We ran PBEsol+DMFT on Cl8Mn3Na2 [R-3m] and found that its largest screened d-shell local moment in the paramagnetic phase is 4.863 μ_B and its max. d-shell μ_inst is 4.877 μ_B. We ran PBEsol+DMFT on an Al3MnNi2(110) slab [P4/mmm] (thickness t = 5.9 Å) and found that its largest screened d-shell local moment in the paramagnetic phase is 2.989 μ_B and its max. d-shell μ_inst is 3.249 μ_B. When the (110) surface of VMnRuCo [F-43m] (6.2 Å film) is calculated with PBEsol+DMFT, the largest screened d-shell local moment in the paramagnetic phase is 3.842 μ_B and the max. d-shell μ_inst is 3.949 μ_B. When a GeTiV(001) slab [P4/nmm] (thickness t = 14.0 Å) is calculated with PBEsol+DMFT, the largest screened d-shell local moment in the paramagnetic phase is 0.598 μ_B, the max. d-shell μ_inst is 1.856 μ_B and the ratio of the quasiparticle effective mass to the band mass is 1.430. When Ti(Ga) in TlSe-type GaInTe2 (substituted fraction x = 1/8) is calculated with PBEsol+DMFT, the largest screened d-shell local moment in the paramagnetic phase is 0.369 μ_B and the max. d-shell μ_inst is 1.501 μ_B. When Ge(Pt) in L12 CrPt3 [Pm-3m] (x_Ge = 4.17%) is calculated with PBEsol+DMFT, the largest screened d-shell local moment in the paramagnetic phase is 3.490 μ_B and the max. d-shell μ_inst is 3.739 μ_B. When an IrMn3(111) slab [Pm-3m] (thickness t = 6.2 Å) is calculated with PBEsol+DMFT (remark: doubtful: the result may owe much to the strain of another method's geometry), the largest screened d-shell local moment in the paramagnetic phase is 2.444 μ_B and the max. d-shell μ_inst is 3.010 μ_B. We ran PBEsol+DMFT on Ge(Sn) (12-fold site) in Mn3Se2Sn2 [R-3m] (substituted fraction x = 1/8) and found that its largest screened d-shell local moment in the paramagnetic phase is 2.297 μ_B and its max. d-shell μ_inst is 2.809 μ_B. We ran PBEsol+DMFT on vanadium on the Hf site in Hf2MoO6 [C2/m] (x_V = 25%) and found that its largest screened d-shell local moment in the paramagnetic phase is 1.932 μ_B and its max. d-shell μ_inst is 2.170 μ_B. When Sb(Cr) in CCr2LaSi2 [P4/mmm] (substituted fraction x = 1/8) is calculated with PBEsol+DMFT, the largest screened d-shell local moment in the paramagnetic phase is 0.706 μ_B and the max. d-shell μ_inst is 2.047 μ_B. When Pt(Al) (next to 6 Al and 8 Ru) in Al3Ru2 [I4/mmm] (x_Pt = 6.67%) is calculated with PBEsol+DMFT, the largest screened d-shell local moment in the paramagnetic phase is 0.052 μ_B and the max. d-shell μ_inst is 1.398 μ_B. We ran PBEsol+DMFT on CrMn2Rh12W [I4/mmm] and found that its largest screened d-shell local moment in the paramagnetic phase is 3.677 μ_B and its max. d-shell μ_inst is 3.837 μ_B. We ran PBEsol+DMFT on a neutral N vacancy in Sc2VInN [P4/mmm] (30-atom cell) and found that its largest screened d-shell local moment in the paramagnetic phase is 2.628 μ_B and its max. d-shell μ_inst is 2.961 μ_B. We ran PBEsol+DMFT on Fe(Ta) (site 3 of 3) in α-Si3Ta5 [I4/mcm] (x_Fe = 10%) and found that its largest screened d-shell local moment in the paramagnetic phase is 1.828 μ_B and its max. d-shell μ_inst is 2.346 μ_B. We ran PBEsol+DMFT on Hf9Nb2O3Ta [P-3m1] and found that its largest screened d-shell local moment in the paramagnetic phase is 0.124 μ_B, its max. d-shell μ_inst is 1.750 μ_B and its ratio of the quasiparticle effective mass to the band mass is 1.035. When AsLaORh [P4/nmm] is calculated with PBEsol+DMFT, the largest screened d-shell local moment in the paramagnetic phase is 0.130 μ_B and the max. d-shell μ_inst is 1.206 μ_B.